CsGa6 (space group Pm-3m) was studied in HSE06, where its calculated band-gap energy equals 0.00 eV.
trigonal Ti2PdNi3Al2 (space group P3m1) was studied in r2SCAN-L (remark: doubtful: the average over energy may be far from the value at the Fermi level itself, and can even change the other way), where its DOS near EF (about ±0.2 eV) equals 0.712 states/eV per atom.